With PBEsol on r2SCAN+rVV10 geometries, we obtain for a free-standing (110) film of 8 cation layers cut from cubic (fluorite, Fm-3m) CeO2 (with 6 H2O taken up on each face per 42 Å² cell) (remark: not checked against measurements) an energy relative to the bulk cubic (fluorite, Fm-3m) phase and free H2O at 0 K of -266.5 meV per cation.